1. alpha-SnSe [Pnma, No. 62]: rev-vdW-DF2 hole eff. mass (directional harmonic avg.) 0.266 m₀; vs expt.: hole mass 0.15 m_e (orthorhombic, density-of-states)